r2SCAN meta-GGA predicts that an O atom (bonded to 2 In and 1 Zn; to 3 In and 1 Zn without the defect; 2.57 Å from the defect) at an O vacancy holding one H (charge -1; as H on metal; the missing O was bonded to 2 In and 1 Ga; nearest metals Ga at 1.8 Å, In at 2.2 Å, In at 2.4 Å, Ga at 3.4 Å and Zn at 3.5 Å) in amorphous phase of In-Ga-Zn-O with 3:1:2 cation stoichiometry (remark: such values missed their lab check; a learned potential made the glass; it may ionize in a larger cell; metals trap two of the electrons, and in HSE06 such forms are almost never as stable as charge +1) has an oxygen-17 quadrupolar coupling C_Q of 4.59 MHz and a quadrupolar asymmetry of 0.16.

LAK on r2SCAN geometries gives an In atom (bonded to 6 O at 2.09 to 2.54 Å) in a-In2O3 (melt-quench model no. 2, without defects) (remark: such values missed their lab check, which had only other elements; a learned potential made the glass) a ¹¹⁵In nuclear quadrupole coupling constant (C_Q) of 186 MHz.

r2SCAN+rVV10 predicts that the ligand transfer F* + SnCl4 → Cl* + SnFCl3, which hands Cl to a top Al atom (originally bonded to 5 F) on α-AlF3(01-12), five-coordinated site (surface area of 1.92 nm² per cell) (remark: not checked against measurements; the ligand ends on another atom) has an energy of reaction between the separated reactants and the separated products of 0.68 eV.

PBE0-D3(BJ)//ωB97X-D3(BJ) predicts that the Ni(CO)(PF3)⁻ + CO channel of dissociative attachment to Ni(CO)2(PF3) in the gas phase (remark: not checked against measurements; the double hybrid and the other functionals disagree) has a thermochemical threshold at 0 K of 0.80 eV.

optB88-vdW//r2SCAN+rVV10 predicts that tricarbonyl(trimethylenemethane)ruthenium adsorbed on a full inhibitor layer of butylamine (bound by BuNH2 → C4H11N*; 1.7 per nm²), less one molecule per cell, on amorphous Si3N4 with 4.3 NH2 and 4.3 NH per nm² (1.16 nm² cell) (remark: not checked against measurements; one patch of a glass that a learned potential made; the slab has a lower form) has an adsorption energy for molecular (undissociated) adsorption, negative if favourable of -0.90 eV.

HSE06 on r2SCAN geometries predicts that an In atom (bonded to 5 O and 1 H; to 6 O without the defect; 2.27 Å from the defect) at interstitial H (charge -1; as H on metal; nearest metals Ga at 1.5 Å, In at 2.3 Å, In at 2.5 Å, In at 3.3 Å and Ga at 3.4 Å) in amorphous oxide of In and Ga in the atomic ratio 3:1 (remark: such values missed their lab check, which had only other elements; a learned potential made the glass; usually not the lowest form at this charge; includes a lasting rearrangement of the glass) has a ¹¹⁵In nuclear quadrupole coupling constant (C_Q) of 285 MHz.

HSE06 hybrid DFT predicts that substitutional Ge on the N site (Ge_N) in gallium mononitride (GaN) (charge +2, spin 3/2, about C3v symmetry, nucleus: Ga with 4 N at 1.95 to 1.96 Å, 3.31 Å from the atom with the most spin) (remark: the isotropic part lacks core polarization) has a gallium-69 hyperfine parameter along the principal axis of weakest coupling of -7.44 MHz, an intermediate-magnitude principal value of the ⁶⁹Ga hyperfine tensor of -7.49 MHz and a principal value of A(⁶⁹Ga) with the greatest magnitude of -7.49 MHz.

r2SCAN+rVV10//rev-vdW-DF2 gives the SiCl3CH2CHCH2* → SiCl2CH2CHCH2* + Cl* step on the Si-terminated PtSi(011) slab (axes b < a < c) (remark: not checked against measurements) a reaction energy with each species adsorbed separately of -1.19 eV.

r2SCAN-D4//ωB97X-D3(BJ) gives the gas-phase dissociation RuCpH(CO)2 → RuCpH(CO) + CO (remark: not checked against measurements) a BDE(0 K) of 2.74 eV.

DFT (PBEsol) predicts that P on Ru's site in hcp Ru (P63/mmc) (remark: this method missed its lab check) has a trace of the relaxation volume tensor of -1.4 Å^3, a rate of change of formation energy with (001) in-plane biaxial tensile strain of 48 meV/% and a strain derivative of the defect formation energy under uniaxial tension along [100] of 18 meV/%.

HSE06 hybrid DFT gives wurtzite GaN with Sc on 37.5% of the cation sites (stress-free, one quasi-random Ga30Sc18N48 cell) (remark: not checked against measurements) a static dielectric constant perpendicular to c at fixed strain of 10.38 and an ε33^S (static) of 12.99.

r2SCAN+rVV10 predicts that the ligand transfer O* + TiF4 → O-TiF3* + F*, which hands F to a top Hf atom (originally bonded to 5 O) on pristine amorphous HfO2 surface (surface area of 1.19 nm² per cell) (remark: one patch of a glass that a learned potential made) has a ΔZPE‡ (separated reactants → TS) of 0.04 eV and a ZPE(product) − ZPE(separated reactants) of 0.05 eV.

ωB97M-V//ωB97X-D3(BJ) gives gas-phase fragmentation of the CrS3⁻ anion to S⁻ and neutral CrS2 (remark: not checked against measurements; unsure, as CCSD(T) disagrees; spin-contaminated) an energy of dissociation at 0 K of 4.37 eV.

RPBE//rev-vdW-DF2 predicts that Ru(dmbd)(CO)3 adsorbed on Al-terminated RuAl(100) precovered with 14.9 Al per nm² (1.61 nm² cell, dmbd: 2,3-dimethylbutadiene) (remark: the same calculation in rev-vdW-DF2 missed its lab check on clean surfaces; an adsorbed state may be short-lived; the layer is metastable) has a chemisorption or physisorption energy (negative if bound) of 1.26 eV and a change in E_ads with respect to the pristine surface (positive = less strongly bound) of 1.01 eV.

r2SCAN meta-GGA gives a-TiB2 (nspin = 1, connectivity from covalent radii with 0.45 Å tolerance on their sum) (remark: a learned potential made the glass) a mean B-B coordination number of 3.30, an average coordination number of B by Ti of 5.21, an average coordination number of Ti by B of 10.42 and a mean Ti-Ti coordination number of 7.38.

CCSD(T)//ωB97X-D3(BJ) predicts that the vapor-phase elimination of atomic I from RuI(CO) to give Ru(CO) (remark: not checked against measurements; includes a large, rough spin-orbit shift; a ground state's spin is unsure) has a BDE(0 K) of 2.50 eV.